DFT results

Compound & System & Theory & Remark & Harmonic wavenumber [cm-1] \\
\hline
α-cristobalite SiO2(101) surface with 4.9 single silanol groups per nm² & band of the bend of CH bonded to two C and Ir (the 6th highest in wavenumber of 8 such; one mode per cell) at the reacting site after the step O-H* + Ir(EtCp)(cod) → O-Ir(cod)* + EtCpH (cod = 1,5-cyclooctadiene), 1.6 nm² per periodic cell & rev-vdW-DF2 & such values missed their lab check in r2SCAN+rVV10; the product may have lower forms & 918 \\